Calculated properties

third transition state in the aqueous cleavage of the Zr-O bond of Zr(OH)3-OZr(OH)3 (a cluster model of ZrO2) by two HF, 3 further explicit waters, etchant at 1 mol/L, its parts already together, a path on which the metal first binds the new group; at this point: Zr-F forms | ωB97M-V/SMD//B3LYP-D4 | Wiberg bond order (WBO) of the zirconium–oxygen bond to the leaving group 0.51 | central Zr atomic charge (IAO) 1.82 e | net atomic charge of the leaving O from IAO population analysis -0.82 e | forming-bond Zr–F Wiberg index 0.11